Zn2HfO4 [C2/m, no. 12] by DFT-r2SCAN -> ε∞ 3.90, phonon contribution to the static permittivity 11.5, index of refraction 1.97, optical birefringence 0.085, reflectivity below the band gap 0.107, electronic polarizability 10.4 Å³ per formula unit
orthorhombic perovskite lanthanum chromite, temperature: 600 K by r²SCAN+U -> lattice contribution to the thermal conductivity 3.2 W/m·K, isotopically pure κph 3.2 W/m·K, lattice thermal conductivity κL for 100 nm grains 2.5 W/m·K, lattice thermal diffusivity αL 0.98 mm²/s, CV per unit volume 3.28 MJ/(m³ K), anharmonic phonon linewidth as a percentage of phonon frequency (weighted by heat capacity) 4.2
YPSe2S2 [P-1, no. 2] by r²SCAN+rVV10 and r²SCAN -> αe 1.19, electron polaron binding energy Ep 37 meV, electron polaron mass 1.0 m_0, Fröhlich coupling constant α for holes 1.52, hole-polaron binding energy Eb 48 meV, polaron mass for holes 1.9 m_0
Ga3AsSe3 [Cm] by r²SCAN+rVV10 -> ω_max 307 cm⁻¹, highest LO phonon frequency at Γ 307 cm⁻¹, phonon band center 166 cm⁻¹, Debye temperature ΘD based on the mean phonon frequency ⟨ω⟩ 319 K, largest gap in the vibrational density of states (VDOS) 19 cm⁻¹, E_ZPE 31.0 meV per atom
Mn3SnO8 [P63mc, no. 186], temperature: 300 K by r²SCAN+U -> frequency at 50% cumulative lattice thermal conductivity 74 cm⁻¹, frequency at 90% cumulative lattice thermal conductivity 175 cm⁻¹
K2ThF6 [P-62m, no. 189], temperature: 300 K by DFT-r2SCAN -> lattice contribution to the thermal conductivity 1.7 W/m·K, isotopically pure κph 1.7 W/m·K, lattice thermal conductivity κL for 100 nm grains 1.5 W/m·K, lattice thermal diffusivity αL 0.73 mm²/s, CV per unit volume 2.36 MJ/(m³ K), anharmonic phonon linewidth as a percentage of phonon frequency (weighted by heat capacity) 5.3
AgCrZrS4 [P2/m] by DFT-r2SCAN -> rms vibrational amplitude of silver along a single axis at T = 0 K 0.055 angstrom, rms vibrational amplitude of chromium along a single axis at T = 0 K 0.044 angstrom, rms vibrational amplitude of zirconium along a single axis at T = 0 K 0.042 angstrom, rms vibrational amplitude of sulfur along a single axis at T = 0 K 0.050 angstrom
SbP5 [Cm], at 600 K by r²SCAN+rVV10 -> phonon frequency below which 50% of the heat is carried for a grain size of 100 nm 96 cm⁻¹, phonon frequency below which 90% of the heat is carried for a grain size of 100 nm 221 cm⁻¹
magnesium indium telluride [I-4, no. 82], CB electrons by r²SCAN + SOC -> thermoelectric power at 600 K and a carrier density of 1e+18 cm⁻³ -527 μV K⁻¹, thermoelectric power at 600 K and a carrier density of 1e+19 cm⁻³ -342 μV K⁻¹, thermoelectric power at 600 K and a carrier density of 1e+20 cm⁻³ -199 μV K⁻¹, thermoelectric power at 600 K and a carrier density of 1e+21 cm⁻³ -93 μV K⁻¹
CuAl [P21/m, no. 11] by DFT-r2SCAN -> Drude plasma frequency 6.2 eV, Fermi-surface rms of the electron group velocity 0.97 ×10⁶ m/s, spin-summed Fermi-level DOS 0.21 per eV per atom, λ 0.23, electron–phonon transport coupling constant λtr 0.23, λtr-weighted median phonon energy 19 meV
SnGe3O8 [Immm] by DFT-r2SCAN -> calculated min. direct gap (incl. SOC) 2.10 eV
pilsenite (Bi4Te3), CB electrons by r²SCAN + SOC (remark: The undoped crystal's own electrons and holes change the coefficient by 10 μV/K or more up to 10¹⁹ per cm³ at 300 K, up to 10²⁰ at 600 K and up to 10²⁰ at 900 K, and the second set's often at heavier doping and lower temperature too. Those values hang on the overlap, and on giving electrons and holes the same relaxation time. r2SCAN can close a real gap) -> thermoelectric power at 900 K and a carrier density of 1e+18 cm⁻³ -55 μV K⁻¹, thermoelectric power at 900 K and a carrier density of 1e+19 cm⁻³ -60 μV K⁻¹, thermoelectric power at 900 K and a carrier density of 1e+20 cm⁻³ -101 μV K⁻¹, thermoelectric power at 900 K and a carrier density of 1e+21 cm⁻³ -94 μV K⁻¹